Computed values

Task: estimate the r2SCAN+rVV10 result for perovskite SrTiO3 (stress-free, space group Cc) (remark: not checked against measurements).
Answer: average length of the bonds to strontium 2.743 Å, Sr effective coordination number 11.7, average length of the bonds to titanium 1.949 Å and Ti effective coordination number 5.9